{"formula": "unpassivated TiN(100) surface", "case": "reaction HfCl4 → HfCl3* + Cl* (dissociative adsorption), cell cross-section 1.16 nm² parallel to the surface", "xc": "r2SCAN+rVV10", "remark": "its electronic state is in doubt", "q_Bader of the reacting Ti atom at the TS [e]": 1.76, "q_Bader of the reacting N atom at the TS [e]": -1.92, "q_Bader of the reacting Hf atom at the TS [e]": 2.11, "q_Bader of the reacting Cl atom at the TS [e]": -0.73}
{"formula": "beryllium- and zirconium-codoped wurtzite AlN, with 8.33% and 8.33% of cation sites occupied, respectively", "case": "0 GPa, Al40Be4Zr4N48 quasirandom supercell, single configuration", "xc": "DFT-LDA", "remark": "the same calculation in r2SCAN+rVV10 missed its lab check", "kt² [%]": 12.2}